First-principles data

Task: estimate the r2SCAN+rVV10 result for tetragonal Ni<sub>3</sub>P(110)/cubic FeSi(110).
Answer: minimum distance across the interface d<sub>min</sub> 2.20 angstrom and interface dipole -0.405 eV

Q: What does HSE06+SOC give for the Cd<sub>0.5</sub>Zn<sub>0.5</sub>S/ZnSe interface, strained to ZnSe (110)?
A: The CBM of ZnSe relative to Cd0.5Zn0.5S is 0.377 eV, the VBM of Cd0.5Zn0.5S relative to ZnSe is -0.603 eV, the calculated energy gap of Cd0.5Zn0.5S is 2.55 eV and the calculated energy gap of ZnSe is 2.32 eV.

Task: estimate the r2SCAN+rVV10 with HSE06 band edges result for rhombohedral MgB<sub>9</sub>N(0001) with a hexagonal AcBr<sub>3</sub>(10-10) overlayer.
Answer: VBM of AcBr<sub>3</sub> relative to MgB<sub>9</sub>N -2.29 eV and CBM of AcBr<sub>3</sub> relative to MgB<sub>9</sub>N 0.285 eV

Task: estimate the r2SCAN+rVV10 result for Pm-3m YPd3(110) on Ia-3 La2O3(110) (remark: this method failed a lab check: work of separation).
Answer: W<sub>sep</sub> 2.04 J m⁻²

Task: estimate the r2SCAN+rVV10 with HSE06 band edges result for Pca21 HfO2(100) on Fm-3m KBr(100).
Answer: VBM of HfO<sub>2</sub> relative to KBr -0.836 eV and CBM of HfO<sub>2</sub> relative to KBr -0.312 eV

Q: What does r2SCAN+rVV10 give for R-3m RbNdSe2(10-14) on P63/mmc BaAgSb(11-20)?
A: The W<sub>sep</sub> is 0.596 J m⁻², the minimum distance across the interface d<sub>min</sub> is 2.77 angstrom and the interface dipole is -0.607 eV.

Q: What does r2SCAN+rVV10 give for the rhombohedral trifluoride-type AlF<sub>3</sub>(10−10)/Bi(0001) interface?
A: The film–substrate separation is 2.53 angstrom.

Task: estimate the r2SCAN+rVV10 result for cubic Fe<sub>3</sub>Si(111)/rhombohedral Al<sub>2</sub>O<sub>3</sub>(0001) (remark: this method failed a lab check: work of separation).
Answer: W<sub>sep</sub> 1.86 J m⁻²

Q: What does HSE06+SOC give for MgS0.5Te0.5/ZnTe on ZnTe(001)?
A: The CBM of ZnTe relative to MgS<sub>0.5</sub>Te<sub>0.5</sub> is -0.0271 eV, the VBM of MgS<sub>0.5</sub>Te<sub>0.5</sub> relative to ZnTe is -0.935 eV, the calculated energy gap of MgS<sub>0.5</sub>Te<sub>0.5</sub> is 2.95 eV and the calculated energy gap of ZnTe is 1.99 eV.

Q: What does r2SCAN+rVV10 give for TaN(10-10) (P-62m)/orthorhombic BaZnF<sub>4</sub>(110)?
A: The minimum distance across the interface d<sub>min</sub> is 2.01 angstrom.

Task: estimate the r2SCAN+rVV10 with HSE06 band edges result for a cubic TiN(100) contact to monoclinic Zn<sub>2</sub>V<sub>2</sub>O<sub>7</sub>(021) (remark: this method failed a lab check: a barrier's change between two metals on one substrate).
Answer: Schottky barrier height for electrons 0.264 eV and Schottky barrier height for holes 3.19 eV

Q: What does r2SCAN+rVV10 give for P63/m PrBr3(10-11) on Pbcn MgTe2O5(010)?
A: The W<sub>sep</sub> is 0.439 J m⁻², the minimum distance across the interface d<sub>min</sub> is 2.35 angstrom and the interface dipole is 1.06 eV.

Task: estimate the r2SCAN+rVV10 result for trigonal TiTe<sub>2</sub>(0001)/cubic Na(111).
Answer: W<sub>sep</sub> 1.04 J m⁻², minimum distance across the interface d<sub>min</sub> 3.05 angstrom and ΔΦ (TiTe<sub>2</sub> relative to Na) 2.44 eV

Task: estimate the r2SCAN+rVV10 result for cubic NdPt<sub>2</sub>(110)/orthorhombic YScO<sub>3</sub>(100) (remark: this method failed a lab check: work of separation).
Answer: W<sub>sep</sub> 1.86 J m⁻²

Task: estimate the r2SCAN+rVV10 result for tetragonal Ca<sub>4</sub>Sb<sub>2</sub>O(001)/cubic RbBr(100).
Answer: W<sub>sep</sub> 0.599 J m⁻², minimum distance across the interface d<sub>min</sub> 3.04 angstrom and interface dipole 1.55 eV

Q: What does r2SCAN+rVV10 give for cubic LiI(100)/tetragonal Ba<sub>2</sub>SnO<sub>4</sub>(001), coincidence cell 2?
A: The W<sub>sep</sub> is 0.422 J m⁻², the minimum distance across the interface d<sub>min</sub> is 1.77 angstrom and the interface dipole is 1.07 eV.

Q: What does r2SCAN+rVV10 with HSE06 band edges give for ZnPS3 on SnS?
A: The CBM of ZnPS<sub>3</sub> relative to SnS is -0.389 eV.

Task: estimate the r2SCAN+rVV10 result for rhombohedral PtCoO<sub>2</sub>(0001)/cubic GaP(111)B (remark: this method failed a lab check: work of separation).
Answer: W<sub>sep</sub> 4.27 J m⁻²

Q: What does r2SCAN+rVV10 give for the rock salt-type LiCl(110)/Sb(0001) interface?
A: The film–substrate separation is 3.20 angstrom.

Q: What does r2SCAN+rVV10 with HSE06 band edges give for tetragonal BaHCl(001) with a rhombohedral CuCrO<sub>2</sub>(1-102) overlayer?
A: The VBM of CuCrO<sub>2</sub> relative to BaHCl is 0.954 eV and the CBM of CuCrO<sub>2</sub> relative to BaHCl is -0.219 eV.

Q: What does DFT-r2SCAN give for InB<sub>3</sub>O<sub>6</sub> (Ibam, no. 72) (partner: Ag(001))?
A: The r²SCAN adhesion energy per unit area on silver (001) is 0.35 J m⁻², the r2SCAN wetting ratio with Ag(001) is 0.17 and the γ<sub>int</sub> with Ag(001) (r2SCAN) is 1.03 J m⁻².

Task: estimate the r2SCAN+rVV10 with HSE06 band edges result for hexagonal MoTe<sub>2</sub>(0001) with a cubic CaTe(100) overlayer.
Answer: VBM of CaTe relative to MoTe<sub>2</sub> 0.413 eV and CBM of CaTe relative to MoTe<sub>2</sub> 1.23 eV

Task: estimate the r2SCAN+rVV10 result for orthorhombic RuSb<sub>2</sub>(101)/cubic MgTe<sub>2</sub>(110).
Answer: W<sub>sep</sub> 1.03 J m⁻², minimum distance across the interface d<sub>min</sub> 2.59 angstrom and interface dipole 0.152 eV

Q: What does r2SCAN+rVV10 with HSE06 band edges give for a cubic Al(100) contact to cubic Cu<sub>3</sub>NbSe<sub>4</sub>(100) (remark: this method failed a lab check: a barrier's change between two metals on one substrate)?
A: The Schottky barrier height for electrons is 0.570 eV and the Schottky barrier height for holes is 1.58 eV.